## a 6-atom Ru cluster on bare GaN(10-10), unreacted with the surface
rev-vdW-DF2 results
remark: the same calculation in r2SCAN+rVV10 missed its lab check; a larger cell may hold a lower, longer shape; the flat form isn't level
energy of the heaped or upright form less the flat-lying form: 0.30 eV

## amorphous SiO2 with 4.1×10¹⁴ OH/cm², reaction O-H* + HfCl4 → O-HfCl3* + HCl at a full inhibitor layer of benzotriazole (bound by benzotriazole + OH* → C6H4N3* + H2O; 2.1 per nm²), less one molecule per cell,, 1.45 nm² slab cell, gas phase at 10 Pa
transition-state theory on r²SCAN+rVV10 results
remark: not checked against measurements; one patch of a glass that a learned potential made; the reference layer relaxed to a lower form; the slab has a lower form; with estimated vibrations
log10 of net reaction events per site per second at 150 °C, disregarding competing reactions: -1.2
log10 of net reaction events per site per second at 250 °C, disregarding competing reactions: 1.5
log10 of net reaction events per site per second at 350 °C, disregarding competing reactions: 2.0

## gas-phase dissociation AlHPh → AlPh + H
B2GP-PLYP-D3(BJ)//ωB97X-D3(BJ) results
remark: not checked against measurements
BDE(0 K): 1.93 eV

## a-InGaZnO (In:Ga:Zn = 1:1:4), O atom (bonded to 2 In, 1 Ga and 1 Zn at 1.91 to 2.20 Å), pristine, quenched model 3
r²SCAN with semicore states results
remark: such values missed their lab check; a learned potential made the glass
electric quadrupole coupling constant C_Q of the O-17 nucleus: 1.67 MHz

## an extra Rh atom in amorphous Ta2N, relaxed from the largest voids, mean over sites
r²SCAN results
remark: a learned potential made the glass
Q_B(Rh), relaxed site: -1.25 e
V_B(Rh), relaxed site: 19.2 Å3
magnetic moment of Rh at its equilibrium site: 0.0 μB
shortest interatomic distance from Rh after relaxation: 2.32 Å

## a-InGaZnO (In:Ga:Zn = 2:2:1), In atom (bonded to 6 O; 3.89 Å from the defect) at interstitial H (charge -1; as a hydroxyl; nearest metals Zn at 2.5 Å, Ga at 2.5 Å, In at 2.7 Å, Ga at 2.8 Å and Ga at 2.8 Å)
LAK on r²SCAN geometries results
remark: such values missed their lab check, which had only other elements; a learned potential made the glass; metals trap two of the electrons, and in HSE06 such forms are almost never as stable as charge +1
quadrupole coupling constant C_Q of ¹¹⁵In: 149 MHz

## oxygen vacancy in amorphous In–Zn–O (In:Zn = 1:5), model 5 (150 atoms/cell)
HSE06 (relaxed in HSE06) + transition-state theory with r²SCAN prefactors results
remark: a learned potential made the glass; not checked against measurements; the highest saddle's energy is only estimated
lg(D / cm² s⁻¹) at 100 °C, Fermi level at E_C, with trapping at charge 0: -18.8
lg(D / cm² s⁻¹) at 200 °C, Fermi level at E_C, with trapping at charge 0: -14.9
lg(D / cm² s⁻¹) at 300 °C, Fermi level at E_C, with trapping at charge 0: -12.4
lg(D / cm² s⁻¹) at 400 °C, Fermi level at E_C, with trapping at charge 0: -10.7

## 4-layer stack of H-MoTe2 in AbA BaB AcA CaC stacking, stacking listed bottom to top, anions in uppercase
HSE06-D3(BJ) on r²SCAN+rVV10 geometries results
remark: not checked against measurements
Δφ (electrostatic potential in vacuum, above minus below): -52.4 mV
vertical electric polarisation P_2D (upwards taken as positive): -0.464 pC/m